Computed values

According to r2SCAN, BaMgZnAs2 in P42/mmc has a density of 5.15 g/cm³, an energy above competing phases of 16 meV/atom and a cohesive energy of 3.17 eV/atom.
At the r2SCAN level, hexagonal AlZn2Ba3Si3 in P-62m shows a density of 4.43 g/cm³, a cohesive energy of 3.44 eV/atom and a states at Fermi level of 0.40 per eV per atom.
According to r2SCAN+U, rhombohedral CrKF6 in R-3 has a density of 3.09 g/cm³ and an energy above competing phases of -57 meV/atom.
According to r2SCAN, cubic Ag3Er3Sb4 in I-43d has a density of 9.09 g/cm³ and an energy above competing phases of 136 meV/atom.
According to PBE, monoclinic BiK3O4 in P2/c has a density of 4.47 g/cm³, an energy above competing phases of 15 meV/atom and a cohesive energy of 3.49 eV/atom.
According to r2SCAN, Cd3MnS4 in P3m1 has a density of 4.42 g/cm³, an energy above competing phases of 12 meV/atom and a cohesive energy of 3.16 eV/atom.
According to r2SCAN+U, LaBiMn2O6 in Cc has a density of 7.58 g/cm³, an energy above competing phases of 24 meV/atom and a states at Fermi level of 0.05 per eV per atom.
At the r2SCAN+U level, trigonal TcMn2F6 in P-31m shows a density of 4.20 g/cm³.
According to r2SCAN+U, monoclinic Mn2CoF6 in P2/m has a density of 4.17 g/cm³ and an energy above competing phases of 53 meV/atom.
According to r2SCAN, cubic CuPtHf2 in Fm-3m has a density of 14.57 g/cm³, a cohesive energy of 6.15 eV/atom and a states at Fermi level of 0.94 per eV per atom.
At the r2SCAN+rVV10 level, AgScTe2 in R-3m shows a density of 6.41 g/cm³, an energy above competing phases of 62 meV/atom and a cohesive energy of 3.97 eV/atom.
According to r2SCAN, MnTlAs in P4/nmm has a density of 7.54 g/cm³, an energy above competing phases of -11 meV/atom, a cohesive energy of 3.04 eV/atom and a states at Fermi level of 0.06 per eV per atom.